Computed values

Formula & Symmetry & System & Functional & Remark & Energy of substitution [eV] \\
\hline
SnSb2Te4 & R-3m & P substituting for Sb, 1 in 8 & DFT (LDA) & doubtful: it includes the strain energy of another functional's geometry & 0.87 \\
Ti5V2C3 & R-3m & B at the C position (site 1 of 2), 1/12 substitution & DFT-HSE06 & doubtful: it includes the strain energy of another functional's geometry & 1.03 \\
Ni2As & Fm-3m & Ag at the Ni position, 1/16 substitution & MACE-MPA-0 (machine-learned potential) & - & 1.46 \\
Sc3GaO & P63/mmc & In at the Ga position, 1/6 substitution & r2SCAN+SOC & - & 0.13 \\
ordered Ga0.875Al0.125Te0.5Se0.5 & P3m1 & Pb at the Ga position (site 5 of 7), 1/21 substitution & MACE-MPA-0 (machine-learned potential) & doubtful: it includes the strain energy of another functional's geometry & 0.81 \\
NiAs-type SnCu & - & Sb at the Sn position, 1/16 substitution & AM05 & doubtful: it includes the strain energy of another functional's geometry & 0.11 \\
TiSiC2 & Pmc21 & Sc at the Ti position, 1/8 substitution & r2SCAN+rVV10 & - & 0.91 \\
Mg4NbRh5 & P4/mmm & Zr at the Nb position, 1/4 substitution & DFT-PBEsol & - & -0.96 \\
YCoGe & P4/nmm & Zr substituting for Y, 1 in 8 & DFT-PBEsol & - & 0.17 \\
Sr3Cu4As4 & P-3m1 & La substituting for Sr (site 2 of 2), 1 in 9 & vdW-DF3-opt1 & doubtful: it includes the strain energy of another functional's geometry & -0.69 \\
LaMn2BSi2 & P4/mmm & N at the B position, 1/4 substitution & DFT (LDA) & doubtful: it includes the strain energy of another functional's geometry & 1.38 \\
FeF3 & I41/amd & Ru at the Fe position, 1/8 substitution & r2SCAN+rVV10 & - & 3.17 \\
Ba3Cu2Fe2O5Se2 & Fmmm & Zn at the Cu position, 1/4 substitution & r2SCAN+rVV10 & not the ground state & -0.43 \\
ordered Mg1.5Zn0.5ScAu & P-4m2 & Ni at the Zn position, 1/4 substitution & SevenNet-0 (machine-learned potential) & - & -0.08 \\
Mg3Ni5O8 & R-3m & Cr at the Ni position (site 1 of 3), 1/10 substitution & DFT-r2SCAN & not the ground state & -1.35 \\
InGa6As7 & R3 & C substituting for As (site 2 of 3), 1 in 14 & OFR2 & doubtful: it includes the strain energy of another functional's geometry & 2.40 \\
KV3O8 & P21/m & Li substituting for K, 1 in 4 & DFT-PBEsol & - & 0.64 \\
CrRh2Se4 & P-1 & Ir at the Rh position, 1/8 substitution & MS-B86bl & doubtful: it includes the strain energy of another functional's geometry & 0.80 \\
Zr2Ti2VC5 & R-3m & Si at the C position (next to 3 Ti and 3 Zr), 1/20 substitution & SOGGA & - & 2.69 \\
A15 Cr3Ir & - & Nb at the Cr position, 1/24 substitution & DFT-HSE06 & - & -1.51 \\
Ti9NbZn2 & P4/mmm & Hf at the Ti position (site 2 of 4), 1/18 substitution & DFT-HSE06 & doubtful: it includes the strain energy of another functional's geometry & 0.26 \\
MgPbSe2 & C2/m & Br at the Se position (next to 3 Mg and 3 Pb), 1/16 substitution & DFT-r2SCAN & doubtful & 0.35 \\
Ge11SiC4 & Pm & N substituting for C (site 1 of 4), 1 in 8 & DFT-r2SCAN & doubtful & 0.00 \\
TiTa3Nb2C3 & P3m1 & Mo at the Ta position (site 1 of 3), 1/12 substitution & DFT-HSE06 & - & 0.79 \\
Li3HTeO4 & P21/m & Pb at the Li position (site 1 of 2), 1/12 substitution & optB88-vdW & doubtful: it includes the strain energy of another functional's geometry & 4.30 \\
CsB2TaO6 & Pmn21 & Hf at the Ta position, 1/4 substitution & r2SCAN+D3(BJ) & doubtful: it includes the strain energy of another functional's geometry & 1.14 \\
YScAu2Ge2 & P3m1 & Ag at the Au position (7-fold site), 1/8 substitution & rev-vdW-DF2 & doubtful: it includes the strain energy of another functional's geometry & 0.71 \\
La3NiInS7 & P63 & Sb at the S position (site 1 of 3), 1/14 substitution & DFT (LDA) & not the ground state; doubtful: it includes the strain energy of another functional's geometry & 4.11 \\
ordered MoSSe0.5Te0.5 & P-6m2 & I at the Se position, 1/6 substitution & PET-OMat-S+D3(BJ) (machine-learned potential) & - & 1.09 \\
Y4SnBi2 & I-42d & In substituting for Sn, 1 in 4 & DFT-r2SCAN & - & 0.66 \\
Zr5Sn3C & P63/mcm & Pb at the Sn position, 1/12 substitution & r2SCAN+rVV10+SOC & doubtful: it includes the strain energy of another functional's geometry & 0.61 \\
ordered Ga0.75Al0.25Sb & C2221 & Sn at the Sb position (next to 4 Ga), 1/16 substitution & DFT-HSE06 & doubtful & 1.09 \\